1. GeIrS4 in C2/m: r2SCAN+rVV10 real part of the dielectric function at 633 nm 8.2, absorptive part ε2 of the complex permittivity for 633 nm light 1.5